PBEsol on HSE06 geometries gives sulfur replacing oxygen in monoclinic hafnium oxide (charge -1, spin 1/2, on the O site with 3 Hf at a mean 2.08 Å, about C1 symmetry, nucleus: Hf with 7 O at 2.06 to 2.27 Å, 3.13 Å from the atom with the most spin) a net spin on the atom (in its Voronoi cell) of 0.151 electrons.
PBEsol ΔSCF on r2SCAN+rVV10 geometries predicts that a surface Ti atom (bonded to 8 Si, and to F of the adsorbate; 0.1 Å above the adsorbate-free surface's top heavy atom) beside adsorbed atomic F on bare C54-TiSi2(001) (coverage 0.64 per nm²) (remark: its lab check passed, but had no case like this; the thin slab distorts; the surface is metastable, as it has a lower form; its calibration, in a metal, may not carry over) has a core-level Ti 2p3/2 binding energy (from the Fermi level, calibrated to one measured line) of 454.44 eV.
PBE0-D3(BJ) gives gaseous [Zr(SiH3)4]2 (remark: a species has a lower, rearranged form) a shortest Zr-Si distance (centre to ligand) of 2.509 Å, a longest Zr-Si distance (centre to ligand) of 2.885 Å, an intrinsic atomic orbital charge on the central Zr of 0.51 e, a Bader charge on the central Zr of 1.54 e and a distance between the two central atoms of 2.995 Å.
LAK on r2SCAN geometries gives an O atom (bonded to 2 Ga and 2 Zn at 1.90 to 2.14 Å) in amorphous In-Ga-Zn-O (In:Ga:Zn = 1:2:1) (defect-free, quenched sample 2) (remark: such values missed their lab check; a learned potential made the glass) a quadrupole coupling C_Q of ¹⁷O of -2.65 MHz.